Simulation summary

ωB97M-V//r2SCAN+rVV10 run on Si(100)-(2×1):H with one H on each dimer atom, etch step (*Ge)(*Si)(*SiH)SiH + HCl(g) → (*Ge)(*SiH)SiHCl + *SiH (HCl breaking the Si-Si back bond; Ge in place of one of the site's Si neighbours), cell area 1.18 nm² (remark: not checked against measurements) finished: reactant adsorption energy before reaction (negative means binding) = -0.19 eV
rev-vdW-DF2//r2SCAN+rVV10 run on hydroxylated low-cristobalite SiO2(101) with 4.9 non-geminal silanols per nm², etch step (*O)SiF3 + HF(g) → *OH + SiF4(g) (HF breaking the last Si-O back bond, with a neighbouring group of the surface as the proton's relay; once the site has reacted with 2 HF), cell area 1.63 nm² (remark: not checked against measurements) finished: reactant adsorption energy before reaction (negative means binding) = -0.67 eV, E_rxn, isolated reactants to isolated products = -0.18 eV, reaction energy from the separated reactants to the separated products, at the best site found = -0.22 eV, final-state energy before desorption, relative to the separated reactants = -0.45 eV, E_des of the gaseous product = 0.26 eV